Computed values

| formula | space group | theory | near-Fermi-level density of states (DOS, window half-width ≈ 0.2 eV) [states/eV per atom] | largest magnitude of the atomic orbital moment μ_L [μB] |
|---|---|---|---|---|
| Sr2FeTaO6 | P4/mmm | r²SCAN+SOC | 0.144 | 0.032 |